## single aluminum atom on the (0001) face of rhenium
r2SCAN+rVV10 results
distance to the nearest Re atom (at its lowest site): 2.55 Å
height above the clean surface's outermost atom (at its lowest site): 1.98 Å
magnitude of its Hirshfeld spin moment (at its lowest site): 0.00 μB
energy in the hcp hollow less that in the fcc hollow: 0.231 eV